DFT-r2SCAN run on Hf6Cu7Zn16 in Fm-3m finished: mean atomic volume = 14.6 A^3/atom
DFT-r2SCAN run on Nd3InC(110) surface in Pm-3m, No. 221 finished: E_vac − EF = 2.22 eV